Computed values

B3LYP-D4/C-PCM gives the third transition state in the aqueous cleavage of the Si-B bond of SiF3-BH3⁻ (a cluster model of boron-doped silicon) by F⁻ (3 further explicit waters, etchant at 1 mol/L, associative path; at this point: Si-F forms and Si-B breaks) (remark: continuum solvation is poor at so high a charge) a r(Si–B_leaving) of 2.604 Å, a magnitude of the unstable-mode frequency of 105 1/cm, a bond-forming Si–F distance of 2.866 Å and an angle between the forming bond and the leaving-group bond of 79 degrees.